Q: What does HSE06 hybrid DFT give for Os on Al's site in wurtzite AlN in P63mc (charge -2, spin 3/2, about C3v symmetry, nucleus: N with 3 Al at 1.83 Å and 1 Os at 2.21 Å, 2.21 Å from the atom with the most spin, mean of 3 alike)?
A: The isotropic ¹⁴N hyperfine coupling a is 4.63 MHz, the axial ¹⁴N hyperfine coupling b (A∥ = a + 2b) is 0.57 MHz, the quadrupole coupling eQVzz/h of ¹⁴N is 1.10 MHz, the field-gradient asymmetry η is 0.35, the net spin on the atom (in its Voronoi cell) is 0.110 electrons and the net s spin on the atom (in its PAW sphere) is 0.005 electrons.